Computed values

gallium arsenide (GaAs), interstitial platinum, charge +1, spin 1/2, about C1 symmetry, nucleus: As with 4 Ga at 2.41 to 2.47 Å, 3.93 Å from the atom with the most spin by r2SCAN on HSE06 geometries -> quadrupole coupling eQVzz/h of ⁷⁵As 26.6 MHz, net spin on the atom (in its Voronoi cell) 0.028 electrons